DFT results

Calculations on half-Heusler LiInSn (F-43m) with RPBE + Boltzmann transport with electron-phonon scattering (remark: the same calculation in r2SCAN missed its lab check) yield a ρph(295 K) of 20.2 μΩ cm and an electron mean free path λ at 295 K, from the ρλ product and the phonon-limited resistivity of 35.8 nm. Calculations on W2CoB2 (Immm, orthorhombic) with PBEsol + Boltzmann transport (remark: the same calculation in r2SCAN missed its lab check) yield an a-axis phonon-limited resistivity at 295 K of 17.2 μΩ cm, a b-axis phonon-limited resistivity at 295 K of 13.2 μΩ cm, a phonon-limited electrical resistivity along c at 295 K of 23.2 μΩ cm and an orientationally averaged phonon-limited resistivity at 295 K of 16.9 μΩ cm. With r2SCAN + Boltzmann transport with electron-phonon scattering, we obtain for ZrRu3C (Pm-3m, cubic) (remark: this method missed its lab check) a ρph(295 K) of 11.4 μΩ cm and an electron mean free path λ at 295 K, from the ρλ product and the phonon-limited resistivity of 14.4 nm. Calculations on Zr3Al (Pm-3m) with r2SCAN + Boltzmann transport with electron-phonon scattering (remark: this method missed its lab check) yield a ρph(295 K) of 36.0 μΩ cm and an electron mean free path λ at 295 K, from the ρλ product and the phonon-limited resistivity of 4.07 nm. Calculations on L10 PtCd with RPBE + Boltzmann transport with electron-phonon scattering (remark: the same calculation in r2SCAN missed its lab check) yield an a-axis phonon-limited resistivity at 295 K of 5.56 μΩ cm, a phonon-limited electrical resistivity along c at 295 K of 3.21 μΩ cm, a 295 K lattice-scattering resistivity ρph (harmonic mean over the three principal axes) of 4.47 μΩ cm and an electron mean free path λ at 295 K, from the ρλ product and the phonon-limited resistivity of 26.0 nm. Calculations on tetragonal Mo5Si3 (I4/mcm) with RPBE + Boltzmann transport (remark: the same calculation in r2SCAN missed its lab check; the mean free path is too short for Boltzmann transport to be reliable) yield an a-axis phonon-limited resistivity at 295 K of 45.1 μΩ cm, a phonon-limited electrical resistivity along c at 295 K of 54.4 μΩ cm and an orientationally averaged phonon-limited resistivity at 295 K of 47.8 μΩ cm. With r2SCAN + SOC + Boltzmann transport, we obtain for BaAg5 (P6/mmm, hexagonal) (remark: the same calculation in r2SCAN missed its lab check) an a-axis phonon-limited resistivity at 295 K of 39.9 μΩ cm, a phonon-limited electrical resistivity along c at 295 K of 12.9 μΩ cm and an orientationally averaged phonon-limited resistivity at 295 K of 23.5 μΩ cm. Calculations on NiSi2P3 (Imm2, orthorhombic) (axes a < c < b) with r2SCAN + Boltzmann transport with electron-phonon scattering (remark: this method missed its lab check) yield an a-axis phonon-limited resistivity at 295 K of 24.5 μΩ cm, a b-axis phonon-limited resistivity at 295 K of 43.6 μΩ cm, a phonon-limited electrical resistivity along c at 295 K of 52.0 μΩ cm, a 295 K lattice-scattering resistivity ρph (harmonic mean over the three principal axes) of 36.2 μΩ cm and an electron mean free path λ at 295 K, from the ρλ product and the phonon-limited resistivity of 11.6 nm. Calculations on Li2AgAl (F-43m, cubic) with RPBE + Boltzmann transport (remark: the same calculation in r2SCAN missed its lab check) yield a ρph(295 K) of 7.41 μΩ cm, a ρph(373 K) of 9.66 μΩ cm and a ρph(673 K) of 18.1 μΩ cm. Calculations on LaRh (Cmcm) (axes a < c < b) with RPBE + Boltzmann transport with electron-phonon scattering (remark: the same calculation in r2SCAN missed its lab check) yield an a-axis phonon-limited resistivity at 295 K of 34.1 μΩ cm, a b-axis phonon-limited resistivity at 295 K of 43.8 μΩ cm, a phonon-limited electrical resistivity along c at 295 K of 19.9 μΩ cm, a 295 K lattice-scattering resistivity ρph (harmonic mean over the three principal axes) of 29.3 μΩ cm and an electron mean free path λ at 295 K, from the ρλ product and the phonon-limited resistivity of 10.2 nm. With RPBE + Boltzmann transport with electron-phonon scattering, we obtain for blue gold (AuIn2) (remark: the same calculation in r2SCAN missed its lab check) a ρph(295 K) of 9.77 μΩ cm and an electron mean free path λ at 295 K, from the ρλ product and the phonon-limited resistivity of 12.4 nm. With PBEsol + Boltzmann transport with electron-phonon scattering, we obtain for Pd3In (Pm-3m) (remark: the same calculation in r2SCAN missed its lab check) a ρph(295 K) of 10.4 μΩ cm and an electron mean free path λ at 295 K, from the ρλ product and the phonon-limited resistivity of 9.15 nm.